When C2GaSbTi4 [#187] is calculated with r²SCAN, the V_zz at the Ga nucleus is -16.0 ×10²¹ V/m², the EFG asymmetry (Ga) is 0.00, the unsigned quadrupole coupling constant (QCC) of Ga is 66.0 MHz, the highest pure quadrupole resonance frequency of gallium is 33.0 MHz, the V_zz at the C nucleus is 0.16 ×10²¹ V/m² and the EFG asymmetry (C) is 0.00.
We ran r2SCAN+rVV10 on FeI12Y7 [#148] and found that its V_zz at the Fe nucleus is 9.42 ×10²¹ V/m² and its EFG asymmetry (Fe) is 0.06.
When AsCuF6 [#12] is calculated with r²SCAN, the V_zz at the Cu nucleus is 0.80 ×10²¹ V/m², the EFG asymmetry (Cu) is 0.14, the unsigned quadrupole coupling constant (QCC) of Cu is 4.25 MHz, the highest pure quadrupole resonance frequency of copper is 2.13 MHz, the V_zz at the As nucleus is 0.088 ×10²¹ V/m² and the EFG asymmetry (As) is 0.75.
We ran r2SCAN+rVV10 on As3CrSr3 [#64] and found that its V_zz at the Cr nucleus is 0.20 ×10²¹ V/m², its EFG asymmetry (Cr) is 0.60, its unsigned quadrupole coupling constant (QCC) of Cr is 0.741 MHz and its highest pure quadrupole resonance frequency of chromium is 0.392 MHz.
When Ba2CsI6Na [#146] is calculated with r2SCAN+rVV10, the V_zz at the Cs nucleus is 4.45 ×10²¹ V/m², the EFG asymmetry (Cs) is 0.00, the unsigned quadrupole coupling constant (QCC) of Cs is 0.369 MHz, the highest pure quadrupole resonance frequency of cesium is 0.079 MHz, the V_zz at the Na nucleus is -0.036 ×10²¹ V/m² and the EFG asymmetry (Na) is 0.00.
We ran r2SCAN+U on Li2O3U [#65] and found that its V_zz at the Li nucleus is 0.193 ×10²¹ V/m², its EFG asymmetry (Li) is 0.80, its unsigned quadrupole coupling constant (QCC) of Li is 0.187 MHz and its highest pure quadrupole resonance frequency of lithium is 0.103 MHz.
We ran r²SCAN on Nb12Zn3Sn [Pmmm] and found that its V_zz at the Sn nucleus is 1.51 ×10²¹ V/m² and its EFG asymmetry (Sn) is 0.74.
We ran r²SCAN on Al2Pt3Zr [#194] and found that its V_zz at the Zr nucleus is -6.90 ×10²¹ V/m², its EFG asymmetry (Zr) is 0.00, its unsigned quadrupole coupling constant (QCC) of Zr is 29.4 MHz, its highest pure quadrupole resonance frequency of zirconium is 8.81 MHz, its V_zz at the Al nucleus is 1.57 ×10²¹ V/m² and its EFG asymmetry (Al) is 0.00.
We ran r²SCAN on HfNi15Si4 [#123] and found that its V_zz at the Hf nucleus is 3.88 ×10²¹ V/m², its EFG asymmetry (Hf) is 0.00, its unsigned quadrupole coupling constant (QCC) of Hf is 317 MHz and its highest pure quadrupole resonance frequency of hafnium is 67.8 MHz.
When CeO5RbV [#15] is calculated with r²SCAN, the V_zz at the V nucleus is -0.93 ×10²¹ V/m², the EFG asymmetry (V) is 0.57, the unsigned quadrupole coupling constant (QCC) of V is 1.17 MHz and the highest pure quadrupole resonance frequency of vanadium is 0.242 MHz.
When Tl2PbCl8 [C2/m] is calculated with r2SCAN+rVV10, the V_zz at the Tl nucleus is -31.8 ×10²¹ V/m², the EFG asymmetry (Tl) is 0.27, the V_zz at the Pb nucleus is 15.3 ×10²¹ V/m² and the EFG asymmetry (Pb) is 0.62.
When Cd2PSb3Sn2 [#5] is calculated with r2SCAN+rVV10, the V_zz at the Cd nucleus is -4.72 ×10²¹ V/m², the EFG asymmetry (Cd) is 0.52, the V_zz at the Sn nucleus is -2.17 ×10²¹ V/m², the EFG asymmetry (Sn) is 0.62, the V_zz at the P nucleus is -5.67 ×10²¹ V/m² and the EFG asymmetry (P) is 0.82.
When MnZn4Zr5 [#123] is calculated with r²SCAN, the V_zz at the Mn nucleus is -1.38 ×10²¹ V/m², the EFG asymmetry (Mn) is 0.00, the unsigned quadrupole coupling constant (QCC) of Mn is 11.0 MHz and the highest pure quadrupole resonance frequency of manganese is 3.31 MHz.
We ran r²SCAN on H6LiMnRb2 [#164] and found that its V_zz at the H nucleus is 0.72 ×10²¹ V/m², its EFG asymmetry (H) is 0.05, its unsigned quadrupole coupling constant (QCC) of H is 0.050 MHz and its highest pure quadrupole resonance frequency of hydrogen is 0.038 MHz.
We ran r²SCAN on FePPdSr [#129] and found that its V_zz at the Sr nucleus is -6.45 ×10²¹ V/m², its EFG asymmetry (Sr) is 0.01, its unsigned quadrupole coupling constant (QCC) of Sr is 47.5 MHz, its highest pure quadrupole resonance frequency of strontium is 7.92 MHz, its V_zz at the Fe nucleus is 1.47 ×10²¹ V/m² and its EFG asymmetry (Fe) is 0.73.
We ran r²SCAN on Co4Ga [#87] and found that its V_zz at the Co nucleus is 1.76 ×10²¹ V/m², its EFG asymmetry (Co) is 0.67, its unsigned quadrupole coupling constant (QCC) of Co is 17.9 MHz, its highest pure quadrupole resonance frequency of cobalt is 3.64 MHz, its V_zz at the Ga nucleus is -0.08 ×10²¹ V/m² and its EFG asymmetry (Ga) is 0.00.
When Ba3SbP [P21/c] is calculated with r2SCAN+rVV10, the V_zz at the Sb nucleus is -3.61 ×10²¹ V/m², the EFG asymmetry (Sb) is 0.70, the unsigned quadrupole coupling constant (QCC) of Sb is 47.3 MHz, the highest pure quadrupole resonance frequency of antimony is 13.2 MHz, the V_zz at the P nucleus is 2.15 ×10²¹ V/m² and the EFG asymmetry (P) is 0.72.
We ran r2SCAN+U on Zn2NiIrO6 [P21/c] and found that its V_zz at the Zn nucleus is -5.59 ×10²¹ V/m², its EFG asymmetry (Zn) is 0.18, its unsigned quadrupole coupling constant (QCC) of Zn is 16.5 MHz, its highest pure quadrupole resonance frequency of zinc is 4.91 MHz, its V_zz at the Ni nucleus is -4.34 ×10²¹ V/m² and its EFG asymmetry (Ni) is 0.12.
When CsKBi2O4 [C2] is calculated with r²SCAN, the V_zz at the Cs nucleus is 10.3 ×10²¹ V/m², the EFG asymmetry (Cs) is 0.83, the unsigned quadrupole coupling constant (QCC) of Cs is 0.850 MHz, the highest pure quadrupole resonance frequency of cesium is 0.169 MHz, the V_zz at the K nucleus is -2.71 ×10²¹ V/m² and the EFG asymmetry (K) is 0.11.
When Ho4O7S3Si2 [#141] is calculated with r²SCAN, the V_zz at the Si nucleus is 2.75 ×10²¹ V/m² and the EFG asymmetry (Si) is 0.96.
When Cu11LaNi [#12] is calculated with r²SCAN, the V_zz at the La nucleus is -1.03 ×10²¹ V/m², the EFG asymmetry (La) is 0.66, the unsigned quadrupole coupling constant (QCC) of La is 5.14 MHz, the highest pure quadrupole resonance frequency of lanthanum is 1.05 MHz, the V_zz at the Ni nucleus is 4.18 ×10²¹ V/m² and the EFG asymmetry (Ni) is 0.45.
We ran r²SCAN on Au2Ga2GdZr [#187] and found that its V_zz at the Gd nucleus is -10.8 ×10²¹ V/m², its EFG asymmetry (Gd) is 0.00, its unsigned quadrupole coupling constant (QCC) of Gd is 331 MHz, its highest pure quadrupole resonance frequency of gadolinium is 165 MHz, its V_zz at the Zr nucleus is -1.68 ×10²¹ V/m² and its EFG asymmetry (Zr) is 0.00.
We ran r²SCAN on PSY2 [#166] and found that its V_zz at the Y nucleus is 0.51 ×10²¹ V/m², its EFG asymmetry (Y) is 0.00, its V_zz at the P nucleus is 0.58 ×10²¹ V/m², its EFG asymmetry (P) is 0.00, its V_zz at the S nucleus is -0.76 ×10²¹ V/m² and its EFG asymmetry (S) is 0.00.
We ran r²SCAN on Mg2P4Sr3 [#12] and found that its V_zz at the Mg nucleus is -0.79 ×10²¹ V/m², its EFG asymmetry (Mg) is 0.70, its unsigned quadrupole coupling constant (QCC) of Mg is 3.79 MHz and its highest pure quadrupole resonance frequency of magnesium is 1.05 MHz.
When Ga3Y2Zn [#156] is calculated with r²SCAN, the V_zz at the Zn nucleus is 7.22 ×10²¹ V/m², the EFG asymmetry (Zn) is 0.00, the unsigned quadrupole coupling constant (QCC) of Zn is 21.3 MHz and the highest pure quadrupole resonance frequency of zinc is 6.39 MHz.
When CsK2(CO3)2 [C2/m] is calculated with r²SCAN, the V_zz at the Cs nucleus is -15.6 ×10²¹ V/m², the EFG asymmetry (Cs) is 0.59, the unsigned quadrupole coupling constant (QCC) of Cs is 1.29 MHz, the highest pure quadrupole resonance frequency of cesium is 0.266 MHz, the V_zz at the K nucleus is 1.76 ×10²¹ V/m² and the EFG asymmetry (K) is 0.19.
We ran r²SCAN on Au3Pd4Sn2 [#12] and found that its V_zz at the Sn nucleus is 8.68 ×10²¹ V/m² and its EFG asymmetry (Sn) is 0.65.
We ran r²SCAN on AlGa2Mg3 [#72] and found that its V_zz at the Ga nucleus is -4.13 ×10²¹ V/m², its EFG asymmetry (Ga) is 0.26, its unsigned quadrupole coupling constant (QCC) of Ga is 17.1 MHz, its highest pure quadrupole resonance frequency of gallium is 8.62 MHz, its V_zz at the Al nucleus is 0.54 ×10²¹ V/m² and its EFG asymmetry (Al) is 0.56.
We ran r²SCAN on NPb2Sc4 [#139] and found that its V_zz at the Pb nucleus is -7.61 ×10²¹ V/m², its EFG asymmetry (Pb) is 0.00, its V_zz at the N nucleus is 1.44 ×10²¹ V/m², its EFG asymmetry (N) is 0.00, its unsigned quadrupole coupling constant (QCC) of N is 0.712 MHz and its highest pure quadrupole resonance frequency of nitrogen is 0.534 MHz.
When Na2Al2Te3S [C2] is calculated with r2SCAN+rVV10, the V_zz at the Na nucleus is 0.89 ×10²¹ V/m², the EFG asymmetry (Na) is 0.60, the unsigned quadrupole coupling constant (QCC) of Na is 2.24 MHz, the highest pure quadrupole resonance frequency of sodium is 1.18 MHz, the V_zz at the Al nucleus is 1.32 ×10²¹ V/m² and the EFG asymmetry (Al) is 0.61.
When Ca2GeRh3 [#166] is calculated with r²SCAN, the V_zz at the Ca nucleus is 0.01 ×10²¹ V/m², the V_zz at the Rh nucleus is -8.13 ×10²¹ V/m², the EFG asymmetry (Rh) is 0.33, the V_zz at the Ge nucleus is -8.44 ×10²¹ V/m², the EFG asymmetry (Ge) is 0.00 and the unsigned quadrupole coupling constant (QCC) of Ge is 40.0 MHz.
We ran r²SCAN on B2Mn2Rh5Zn [#127] and found that its V_zz at the Mn nucleus is -1.64 ×10²¹ V/m², its EFG asymmetry (Mn) is 0.45, its unsigned quadrupole coupling constant (QCC) of Mn is 13.1 MHz, its highest pure quadrupole resonance frequency of manganese is 3.80 MHz, its V_zz at the Zn nucleus is 0.04 ×10²¹ V/m² and its V_zz at the B nucleus is 0.43 ×10²¹ V/m².